Simulation summary

| Crystal | System | Method | Remark | net Rh growth per cycle at 300 °C [atoms/nm²] |
|---|---|---|---|---|
| thermal atomic layer deposition of Rh on Rh(111) using [RhCl(PF₃)₂]2 and CH₃CH(CH₃)OH | doses: 10 Pa for 2 s then 100 Pa for 10 s, with 5 s purges | a mean-field microkinetic model on rev-vdW-DF2 (worse than guessing on published processes) | this model missed its lab check; no growth of Rh; that may be false, as this functional puts deposition too far uphill | 0.019 |